DFT results

LaCu2GaAl (P4/nmm); r2SCAN meta-GGA; imaginary part of the interband dielectric function at 0.5 eV: 67; imaginary part of the interband dielectric function at 0.75 eV: 42; imaginary part of the interband dielectric function at 1 eV: 33; imaginary part of the interband dielectric function at 1.25 eV: 24; imaginary part of the interband dielectric function at 1.5 eV: 17; imaginary part of the interband dielectric function at 2 eV: 13